Computed values

formula; system; functional; remark; energy of the most stable bound configuration located relative to reactants at infinite separation [eV]; E(separated products) − E(most strongly bound state found) [eV]
fluorinated wurtzite ZnO(101̄0) with 11.9 F/nm²; ligand transfer F* + B(CH3)3 → CH3* + BF(CH3)2, which hands CH3 to a top Zn atom (originally bonded to 4 F and 1 O), 1.34 nm² supercell; rev-vdW-DF2//r2SCAN+rVV10; "not checked against measurements; the surface is metastable, as it has a lower form"; -0.61; 0.49
fluorinated β-Ga₂O₃ (010) surface with an F coverage of 11.6 nm⁻²; ligand transfer F* + SiCl(CH3)3 → Cl* + SiF(CH3)3, which hands Cl to a top Ga atom (originally bonded to 3 F and 2 O), 1.37 nm² supercell; rev-vdW-DF2//r2SCAN+rVV10; "not checked against measurements; the surface is metastable, as it has a lower form"; -1.67; 0.93
α-AlF₃(011̄2) at its sixfold-coordinated site; ligand transfer F* + Ga(CH3)3 → CH3* + GaF(CH3)2, which hands CH3 to a top Al atom (originally bonded to 6 F), 1.92 nm² supercell; r2SCAN+rVV10; not checked against measurements; -2.15; 2.90
HfF₄(100) slab with one more HfF₄ unit; ligand transfer F* + Sn(acac)2 → acac* + SnF(acac), which hands acac to the added Hf atom (originally bonded to 6 F), 1.52 nm² supercell; rev-vdW-DF2//r2SCAN+rVV10; not checked against measurements; -2.61; 1.65
ScF₃(100) surface at its five-coordinated site; ligand transfer F* + SiCl(CH3)3 → Cl* + SiF(CH3)3, which hands Cl to a top Sc atom (originally bonded to 5 F), 1.62 nm² supercell; r2SCAN+rVV10; not checked against measurements; -1.71; 1.36